Compound  Method  Remark  Hole barrier from the lower sheet into the upper [eV]
MoSSe on Mo0.25W0.75Te2  r2SCAN+rVV10 with HSE06 band edges  this method failed a lab check: barrier for holes  0.724